Computed values

The 193Ir Mössbauer spectrum of IrInMg₂O₆ (R3, no. 146) was studied in DFT-r2SCAN, where its isomeric shift of iridium referred to Ir metal equals -0.17 mm/s, its quadrupole splitting ΔEQ of Ir equals 4.06 mm/s, its main component Vzz of the EFG tensor at Ir equals 26.2 ×10²¹ V/m² and its asymmetry parameter of the electric field gradient at Ir equals 0.14.
Within DFT-r2SCAN, the 193Ir Mössbauer spectrum of PdGeIrO₆ (P-31c, no. 163) is found to have an isomeric shift of iridium referred to Ir metal of -0.17 mm/s, a quadrupole splitting ΔEQ of Ir of 1.97 mm/s, a main component Vzz of the EFG tensor at Ir of 12.7 ×10²¹ V/m² and an asymmetry parameter of the electric field gradient at Ir of 0.00.